Task: estimate the DFT-HSE06 result for iron dititanate (FeTi₂O₅) (P1̄, triclinic).
Answer: a-axis lattice constant 9.995 Å, b lattice parameter 5.176 Å and c-axis length 7.053 Å

Q: What does DFT-r2SCAN give for AuBiOS (Cmme, orthorhombic)?
A: The a-axis lattice constant is 5.640 Å, the b lattice parameter is 5.665 Å and the c-axis length is 9.235 Å.

Q: What does DFT-PBEsol give for RuCo₂Ag (P3m1, trigonal)?
A: The a-axis lattice constant is 2.633 Å and the c-axis length is 8.543 Å.

Task: estimate the DFT-r2SCAN result for nitrogen replacing sulfur (N(S)) in zirconium monosulfide (ZrS) (P4/nmm, tetragonal) (site fraction 1/16).
Answer: a-axis lattice constant 3.590 Å, c-axis length 5.497 Å, mean distance between the dopant and its 6 nearest neighbours 2.327 Å and per-atom volume change ΔV/V0 -1.579 %

Task: estimate the DFT-PBEsol result for Co₈NiB₂Si₄ (I4̄2m, tetragonal).
Answer: a-axis lattice constant 8.477 Å and c-axis length 4.102 Å

Task: estimate the DFT-r2SCAN result for lead replacing aluminum (Pb(Al)) (next to 7 Al, 3 Ir and 1 Ti) in TiIr₂Al₈ (Immm, orthorhombic) (4.17% Pb doping).
Answer: a-axis lattice constant 3.972 Å, b lattice parameter 7.597 Å, c-axis length 11.41 Å, mean distance between the dopant and its 11 nearest neighbours 2.878 Å and per-atom volume change ΔV/V0 2.043 %

Q: What does DFT-r2SCAN give for LaCoBC (P4/nmm, tetragonal)?
A: The a-axis lattice constant is 3.769 Å and the c-axis length is 7.804 Å.

Task: estimate the DFT-HSE06 result for Li2MgGeS4 (I-4).
Answer: a-axis lattice constant 5.622 Å and c-axis length 10.59 Å

Task: estimate the DFT-HSE06 result for InGa₇Sb₈ (Fmm2, orthorhombic).
Answer: a-axis lattice constant 8.756 Å, b lattice parameter 17.51 Å and c-axis length 12.37 Å

Q: What does DFT-r2SCAN give for Ta₆FeRu (C2/m, monoclinic)?
A: The a-axis lattice constant is 9.012 Å, the b lattice parameter is 6.434 Å, the c-axis length is 9.029 Å, the calculated density is 15.77 g cm⁻³, the nearest-neighbor distance averaged over all atoms is 2.737 Å and the lattice parameter β (conventional cell) is 90.03 °.

Q: What does DFT-r2SCAN give for selenium replacing germanium (Se(Ge)) in chalcopyrite-type zinc germanium phosphide (10% Se doping)?
A: The a-axis lattice constant is 5.461 Å, the c-axis length is 10.81 Å, the mean distance between the dopant and its 4 nearest neighbours is 2.524 Å and the per-atom volume change ΔV/V0 is 1.274 %.

Task: estimate the DFT-r2SCAN result for BaTa₅O₈ (P4/m, tetragonal).
Answer: a-axis lattice constant 6.612 Å and c-axis length 4.107 Å

Task: estimate the DFT-r2SCAN result for ZrPt₆Sn (P4/mmm, tetragonal).
Answer: a-axis lattice constant 4.019 Å and c-axis length 8.073 Å

Task: estimate the DFT-r2SCAN result for In substituting for Pb (site 1 of 3) in Pb3Sn2Se4Te (Cm) (1 in 9) (remark: doubtful: the cells may differ in a second way, such as a distortion that only some of them made, so their differences needn't come from the stated change).
Answer: a-axis lattice constant 7.686 Å, b lattice parameter 4.361 Å, c-axis length 17.88 Å, mean distance between the dopant and its 6 nearest neighbours 3.054 Å and per-atom volume change ΔV/V0 0.299 %

Task: estimate the DFT-PBEsol result for gallium replacing cobalt (Ga(Co)) in Sr₂CoGe₂O₇ (P4̄2₁m, tetragonal) (site fraction 1/4).
Answer: a-axis lattice constant 8.121 Å, c-axis length 5.334 Å, mean distance between the dopant and its 4 nearest neighbours 1.854 Å and per-atom volume change ΔV/V0 0.259 %

Task: estimate the DFT-r2SCAN result for FePd₆Zn₅ (C2/m, monoclinic).
Answer: a-axis lattice constant 13.33 Å, b lattice parameter 5.768 Å, c-axis length 4.422 Å, calculated density 10.15 g cm⁻³, nearest-neighbor distance averaged over all atoms 2.630 Å and lattice parameter β (conventional cell) 100.6 °